First-principles data

Mg2SSe in R-3m, +1% biaxial strain in the (0001) plane by evGW0@r2SCAN => calculated bandgap energy 3.64 eV
CaIn$_{4}$Sb$_{2}$ in C2/m by DFT (r2SCAN) => calculated bandgap energy 0.00 eV